WC predicts that CsCl-type cobalt monosilicide (Pm-3m, No. 221) (biaxially strained by -2.25% in the (001) plane) has a net spin moment of 0.23 μB per atom.

PBEsol0 predicts that InMnGaF6 (P312) has a net spin moment of 0.56 μB per atom.

HSE gives cobalt(II) metaphosphate (P-31m, No. 162) (remark: not the ground state) a net spin moment of 0.33 μB per atom.

r²SCAN predicts that Lu2MnCo2 (Immm, No. 71) (same cell size and shape as Y2MnCo2) has a net spin moment of 1.02 μB per atom.